First-principles data

crystal  symmetry  method  result
PbCd4Te4Se  Imm2  PBEsol  mean clamped-ion dielectric constant 8.602; polarization-averaged long-wavelength refractive index 2.933
NaO2Cl  Cmcm  PBEsol  direction-averaged hole mass mh (harmonic mean) 2.182 m0; Hill-averaged shear modulus GH 9.15 GPa; VRH Young's modulus 23.77 GPa; polycrystalline Poisson's ratio ν (Hill average) 0.300; longitudinal acoustic velocity (polycrystalline average) 3.584 km s⁻¹